Computed values

## LiBH4 (Cc)
r2SCAN+rVV10 results
mass density: 0.75 g/cm3
crystal binding energy relative to isolated atoms: 3.24 eV per atom
experiment: LiBH4 (Pnma): density 0.666 g/cm³

## Ba2AuTl (P4/mmm)
DFT (r2SCAN) results
mass density: 8.00 g/cm3
ΔE vs. competing phases: 35 meV per atom
crystal binding energy relative to isolated atoms: 3.02 eV per atom
DOS(EF): 0.70 per eV per atom

## AuScO2 (P63/mmc)
r2SCAN+rVV10 results
mass density: 8.33 g/cm3
ΔE vs. competing phases: 28 meV per atom
crystal binding energy relative to isolated atoms: 5.89 eV per atom

## Ta2HSe4 (R3m)
DFT (r2SCAN) results
mass density: 7.93 g/cm3
crystal binding energy relative to isolated atoms: 4.94 eV per atom
DOS(EF): 0.203 per eV per atom

## PSCl (Cc)
r2SCAN+D4 results
mass density: 1.99 g/cm3

## HfNbMo4 (Cmmm), NM calculation
DFT (r2SCAN) results
mass density: 10.80 g/cm3
crystal binding energy relative to isolated atoms: 6.00 eV per atom
DOS(EF): 0.477 per eV per atom

## BaPoO3 (Imma)
DFT (r2SCAN) results
mass density: 7.72 g/cm3
ΔE vs. competing phases: -29 meV per atom
crystal binding energy relative to isolated atoms: 4.50 eV per atom

## ZnBe(SeCN)4 (P21)
DFT (r2SCAN) results
mass density: 2.54 g/cm3
ΔE vs. competing phases: 344 meV per atom
crystal binding energy relative to isolated atoms: 4.59 eV per atom